Calculated properties

## cuprite Cu₂O (Pn3̄m), diffusion of interstitial Sb, singly positive
HSE results
remark: The lowest form's or the saddle's largest moves, in the smaller cell and then in HSE06, add up to over 0.8 Å, so HSE06's value is less sure; In HSE06, in the smaller cell, the end of a hop relaxed to below the form that HSE06's barrier counts from, so that barrier may be too low by about 0.2 eV
Em (3D): 0.38 eV

## Y₃Cu₃Sb₄ (I4̄3d), Cu_Y center
r2SCAN with HSE06 band edges results
remark: further charges may be stable
acceptor ionization energy (0/-1): 0.01 eV
Ec − ε(0/-1): 0.61 eV
ε(-1/-2) − Ev: 0.05 eV
Ec − ε(-1/-2): 0.57 eV

## Pt₂SnS₆ (C2/m), V_Sn center, at the defect's most favorable μ limit
r2SCAN+rVV10 with HSE06 band edges results
remark: further charges may be stable
defect formation energy at mid-gap: 2.92 eV

## Ti4SiC2 (Cmcm), (130) surface, ending in Si over Ti
r²SCAN results
Δz of surface Si (positive away from the slab center): 0.18 Å

## ZnO₀.₉₂₃S₀.₀₇₇ (F4̄3m), chemically disordered alloy
r²SCAN results
average zinc–oxygen nearest-neighbour (NN) separation: 1.98 Å
average zinc–sulfur nearest-neighbour (NN) separation: 2.26 Å

## C24H22Na2O12P4 (P-1), (001) surface, ending in Na over O
r2SCAN+rVV10 results
direction-averaged surface stress (tensile positive): -0.2 N/m

## Magnéli phase Ti₆O₁₁
r2SCAN+U results
magnetic moment per atom: 0.00 μ_B/atom

## mullite-type YMn₂O₅ (100) surface, outermost layer 2 O, subsurface Y, from the bulk band edges
r2SCAN+U results
ionization potential: 5.62 eV